{"compound": "A-type La2O3", "system": "H_i–V_O complex, charge -2, spin 3/2, on the O site with 4 La at a mean 2.39 Å, about C3v symmetry, nucleus: La with 1 H at 2.33 Å and 6 O at 2.37 to 2.90 Å, 3.78 Å from the atom with the most spin, mean of 3 alike", "method": "PBEsol on HSE06 geometries", "remark": "hardly checked against measurements for such a metal; the ground state is unsure; the orbital term is left out, and may be large; the isotropic part lacks core polarization", "isotropic ¹³⁹La hyperfine coupling a [MHz]": 73.1, "axial ¹³⁹La hyperfine coupling b (A∥ = a + 2b) [MHz]": 5.93}